First-principles data

formula	space group	system	method	result
CoNi5Zn6	Cmmm	-	PET-OMat-S (machine-learned potential)	lowest optical phonon at the zone centre (negative if imaginary) 70.55 cm⁻¹
YMnFeGe2	I-4m2	(100) surface, 7.8 Å film	r²SCAN+rVV10	net moment 1.18 μB per atom